At the isotropic Eliashberg theory in r²SCAN level, Zr4Ni4Sn3Sb (P-43m) shows a superconducting temperature by isotropic Eliashberg theory in r2SCAN of 0.0 K. According to r2SCAN, NaAlSiS4 (I-4) has a formation energy of -1.14 eV/atom.